## SrTcN3 (C2/c)
r2SCAN, without spin-orbit coupling, over all directions results
electron effective mass: 3.40 mₑ

## calcite-type indium orthoborate
r2SCAN+rVV10, without spin-orbit coupling, over all directions results
electron effective mass: 0.45 mₑ

## Pb3TiO5 (P21), carriers: electrons
HSE06 with spin-orbit coupling where it matters, over all directions results
electron effective mass: 1.56 mₑ

## 2H-CdI2 (P-3m1)
r2SCAN+rVV10, without spin-orbit coupling, over all directions results
electron effective mass: 0.53 mₑ

## Pb2MgO5 (Cmcm)
r2SCAN, without spin-orbit coupling, over all directions results
electron effective mass: 0.23 mₑ

## Sc2GeTe4 (R-3m)
r2SCAN, without spin-orbit coupling, over all directions results
electron effective mass: 1.47 mₑ

## Li2SbF5 (Cm)
HSE06 with spin-orbit coupling where it matters, over all directions results
electron effective mass: 1.69 mₑ

## Rb2AgNbSe4 (Fddd)
r2SCAN, without spin-orbit coupling, over all directions results
electron effective mass: 2.88 mₑ

## Ta2AsO6F (Imma)
HSE06 with spin-orbit coupling where it matters, over all directions results
electron effective mass: 0.78 mₑ

## chalcopyrite cadmium silicon diarsenide
HSE06 with spin-orbit coupling where it matters, over all directions results
electron effective mass: 0.09 mₑ

## Mg3WO6 (P21/c), carriers: electrons
HSE06 with spin-orbit coupling where it matters, over all directions results
electron effective mass: 1.76 mₑ

## Tl2HgSnSe4 (I-42m)
HSE06 with spin-orbit coupling where it matters, over all directions results
electron effective mass: 0.57 mₑ

## Si2Se (Cmcm)
HSE06 with spin-orbit coupling where it matters, over all directions results
electron effective mass: 0.32 mₑ

## GeAs4Se7 (P-3m1)
HSE06 with spin-orbit coupling where it matters results
electron effective mass: 0.22 mₑ

## BaPb3Te4 (R-3m)
r2SCAN+rVV10, without spin-orbit coupling, over all directions results
electron effective mass: 0.28 mₑ

## MgHg2CdTe4 (I-42m)
r2SCAN meta-GGA results
electron effective mass: 0.08 mₑ